Calculated properties

harmonic transition-state theory on rev-vdW-DF2 predicts that the reaction SiHN(C(CH3)(NCH3))(CH3)* → Me-amd* + SiH* on Ni/Si-terminated NiSi(010) (axes b < a < c) (Me-amd: N,N'-dimethylacetamidinate) (remark: this method missed its lab check on barriers) has a log10 k_fwd (s⁻¹) at 200 °C of 8.9, a log10 k_fwd (s⁻¹) at 300 °C of 9.7, a log10 k_fwd (s⁻¹) at 400 °C of 10.2 and a 300 °C reverse rate constant per site at unit coverages, log10(k/s⁻¹) of 3.7.
harmonic transition-state theory on optB88-vdW//rev-vdW-DF2 gives the reaction AlCl3* → AlCl2* + Cl* on Al-terminated θ-CuAl2(001) precovered with 2.2 dmap per nm² (1.83 nm² cell, dmap: 1-dimethylamino-2-propoxide) (remark: the same calculation in rev-vdW-DF2 missed its lab check on clean surfaces' barriers; the surface itself rearranges; the layer rearranges into a higher form than its reference, and a lower one may exist; may be too fast, as any rise to the separated fragments isn't counted) a log10 k_fwd (s⁻¹) at 200 °C of 6.5, a log10 k_fwd (s⁻¹) at 300 °C of 7.6 and a log10 k_fwd (s⁻¹) at 400 °C of 8.3.